DFT results

With DFT-LDA, we obtain for Sr2P [R-3m] an average DOS within approximately ±0.4 eV of the Fermi level of 0.562 states/eV per atom.

With PET-OMat-S+D3(BJ) (machine-learned potential), we obtain for GaTeI [P-1] a maximum zone-centre vibrational frequency of the computational cell of 246.8 cm^-1.

With MACE-MPA-0 (machine-learned potential), we obtain for Ca5B3O9F [Cm] (uniaxial strain ε = -0.75% along [010]) an E(ε) − E(0) of 0.263 meV/atom and an applied uniaxial stress (σ > 0 for tension) of -0.864 GPa.

Calculations on BaSiSe3 [C2/m] with HSE yield an E_f of -1.28 eV/atom.

With TM, we obtain for trigonal BaSi2 an average DOS within approximately ±0.2 eV of the Fermi level of 0.404 states/eV per atom and a mean Fermi velocity ⟨vF⟩ of 5.794 10⁵ m/s.

Calculations on Nb2TiSrO8 [C2/m] with DFT-LDA yield an electron effective mass of 1.25 m0.

Calculations on BaCaLa2Ir [P4/mmm] with GGA-PBEsol yield an E_f of -0.26 eV/atom.

With r²SCAN, we obtain for GaMg3La4 [R-3m] (uniaxially strained by +3% along [1-100], zero transverse strain) a minimum optical phonon frequency ω_min at the Γ point (imaginary modes negative) of 59.20 cm^-1.

Calculations on Ti3Si4 [I4/mmm] with optPBE-vdW yield an average volume per atom of 15.1 Å³ per atom.

With MGGAC, we obtain for PtLa2Si2Ge [Pmm2] a theoretical bandgap energy of 0.00 eV.

With rVV10, we obtain for Bi2Br4ICl [Cm] an electron effective mass of 0.61 m0.

With HSE, we obtain for Mg4SSe2Te [P-4m2] (-0.8% uniaxial strain along [110]) a theoretical minimum vertical band gap of 3.000 eV.